Computed values

crystal  case  functional  remark  boron-11 quadrupole coupling constant (QCC) [MHz]  asymmetry parameter η  net unpaired spin inside the atomic Voronoi polyhedron [electrons]  PAW-sphere s spin population of the atom [electrons]  integrated p spin density inside the atomic PAW sphere [electrons]
cubic BN  V_N-O_N associate, charge +1, spin 1/2, about Cs symmetry, nucleus: B with 3 N at 1.51 to 1.52 Å, 2.49 Å from the atom with the most spin, mean of 2 alike  HSE06  this charge is never the stable one  2.70  0.03  0.109  0.009  0.051